DFT results

1. CdZn3S4 (Amm2), -1.6% biaxial strain in the (001) plane: MS1 energy relative to the unstrained cell 3.020 meV/atom, mean in-plane stress, positive in tension -1.322 GPa
2. CaAlSiN3 (P21): MS-B86bl energy of formation -1.23 eV per atom
3. In$_{3}$Ag$_{3}$Te$_{5}$Se (Cm, monoclinic): DFT-LDA volume 25.0 Å³ per atom
4. cesium gold titanium sulfide Cs$_{2}$Au$_{2}$TiS$_{4}$ (C222, orthorhombic): PET-MAD-S 1.6 (machine-learned potential) volume 27.2 Å³ per atom
5. PbSnGeCSi$_{8}$ (P1, triclinic): TM density of states within about 0.4 eV of the Fermi level 0.123 states/eV per atom
6. BaCuSn3 (I4mm): r2SCAN meta-GGA volume 26.9 Å³ per atom
7. calcium gold silicide Ca$_{2}$AuSi (Fm-3m, cubic): PET-OMAD-S (machine-learned potential) elastic constant C11 46.16 GPa, elastic constant C12 55.92 GPa, elastic constant C44 40.24 GPa
8. intermetallic Ni$_{2}$AuPb (Fm-3m, cubic): DFT (PBEsol) density of states within about 0.2 eV of the Fermi level 0.623 states/eV per atom, mean Fermi velocity 5.656 10⁵ m/s, shear modulus (Hill average) 31.78 GPa, Young's modulus (Hill average) 89.06 GPa, elastic constant C11 165.9 GPa, elastic constant C12 142.8 GPa